{"formula": "MoFeNi6", "sg": "No. 123", "xc": "r²SCAN", "mean atomic volume [Å^3/atom]": 11.2}
{"formula": "AgZn5Al6", "sg": "No. 65", "xc": "r²SCAN", "mean atomic volume [Å^3/atom]": 15.6}
{"formula": "Li2PbNpCl8", "sg": "No. 2", "xc": "r2SCAN+U", "mean atomic volume [Å^3/atom]": 28.6}
{"formula": "C15H10Cl3HgN3O", "sg": "No. 2", "xc": "r2SCAN+rVV10", "mean atomic volume [Å^3/atom]": 11.4}
{"formula": "YSc2P3", "sg": "No. 71", "xc": "r²SCAN", "mean atomic volume [Å^3/atom]": 20.2}
{"formula": "Mg3RuGa2", "sg": "No. 71", "xc": "r²SCAN", "mean atomic volume [Å^3/atom]": 17.7}
{"formula": "PdAu2Zn7", "sg": "No. 156", "xc": "r²SCAN", "mean atomic volume [Å^3/atom]": 16.1}
{"formula": "Ca2ZnWO6", "sg": "C2/m", "xc": "r²SCAN", "mean atomic volume [Å^3/atom]": 11.7}
{"formula": "ordered Na0.8Li0.2Cl", "sg": "No. 12", "xc": "r²SCAN", "mean atomic volume [Å^3/atom]": 21.0}
{"formula": "Hg3TiO2F6", "sg": "R-3m", "xc": "r2SCAN+rVV10", "mean atomic volume [Å^3/atom]": 14.2}
{"formula": "MgIrB4", "sg": "No. 55", "xc": "r²SCAN", "mean atomic volume [Å^3/atom]": 9.5}
{"formula": "benitoite-type KCdP3O9", "xc": "r²SCAN", "mean atomic volume [Å^3/atom]": 14.5}
{"formula": "La2Y2Pb2C", "sg": "No. 139", "xc": "r²SCAN", "mean atomic volume [Å^3/atom]": 28.9}
{"formula": "MgCrPuO6", "sg": "No. 14", "xc": "r²SCAN", "mean atomic volume [Å^3/atom]": 11.9}
{"formula": "RaGeF6", "sg": "R-3", "xc": "r²SCAN", "mean atomic volume [Å^3/atom]": 14.4}
{"formula": "NbPd9Sb2", "sg": "No. 123", "xc": "r²SCAN", "mean atomic volume [Å^3/atom]": 16.0}